Simulation summary

## Co5Ge in Cmmm
DFT-PBEsol results
spin-resolved e-ph coupling parameter λ (minority spin): 0.67
minority-spin transport electron-phonon coupling constant: 0.69

## Zn3Pt2Pd in P4/mmm
PBEsol with spin–orbit coupling results
electron-phonon coupling parameter λ_ep: 0.16
relative contribution of the three lowest phonon branches to λ: 40 %
superconducting critical temperature T_c: 0.00 K
superconducting critical temperature T_c (anisotropic calculation): 0.00 K
electronic heat capacity coefficient renormalised by electron-phonon coupling: 3.5 mJ/(K² mol of formula units)
total density of states at E_F (spin up + spin down): 0.22 per eV per atom

## HoAl2 in Fd-3m
DFT-r2SCAN results
electron-phonon coupling parameter λ_ep: 0.43
relative contribution of the three lowest phonon branches to λ: 24 %
T_c (superconducting, no 4f moments): 0.63 K
superconducting critical temperature T_c in anisotropic theory with 4f magnetism ignored: 0.70 K
T_c (McMillan, no 4f moments): 0.74 K
superconducting transition temperature from the Allen–Dynes equation without 4f moments: 0.75 K

## CuSr2Ge3 in Fmmm
DFT-r2SCAN results
electron-phonon coupling parameter λ_ep: 0.13
relative contribution of the three lowest phonon branches to λ: 13 %
superconducting critical temperature T_c: 0.00 K
superconducting critical temperature T_c (anisotropic calculation): 0.00 K
electronic heat capacity coefficient renormalised by electron-phonon coupling: 1.9 mJ/(K² mol of formula units)
total density of states at E_F (spin up + spin down): 0.12 per eV per atom

## Sc4AsTe3 in Cmmm
DFT-r2SCAN results
electron-phonon coupling parameter λ_ep: 0.31
relative contribution of the three lowest phonon branches to λ: 15 %
superconducting critical temperature T_c: 0.00 K
superconducting critical temperature T_c (anisotropic calculation): 0.00 K
electronic heat capacity coefficient renormalised by electron-phonon coupling: 14 mJ/(K² mol of formula units)
total density of states at E_F (spin up + spin down): 0.56 per eV per atom

## Co2CaP2 in I4/mmm
DFT-PBEsol results
spin-resolved e-ph coupling parameter λ (minority spin): 0.22
minority-spin transport electron-phonon coupling constant: 0.22

## NdCoAl4 in Pmma
DFT-r2SCAN results
electron-phonon coupling parameter λ_ep: 0.26
relative contribution of the three lowest phonon branches to λ: 23 %
T_c (superconducting, no 4f moments): 0.00 K
superconducting critical temperature T_c in anisotropic theory with 4f magnetism ignored: 0.00 K
electronic heat capacity coefficient renormalised by electron-phonon coupling: 4.2 mJ/(K² mol of formula units)
total density of states at E_F (spin up + spin down): 0.24 per eV per atom

## SnPdMg in F-43m
DFT-r2SCAN results
electron-phonon coupling parameter λ_ep: 0.34
relative contribution of the three lowest phonon branches to λ: 55 %
superconducting critical temperature T_c: 0.00 K
superconducting critical temperature T_c (anisotropic calculation): 0.00 K
electronic heat capacity coefficient renormalised by electron-phonon coupling: 3.9 mJ/(K² mol of formula units)
total density of states at E_F (spin up + spin down): 0.42 per eV per atom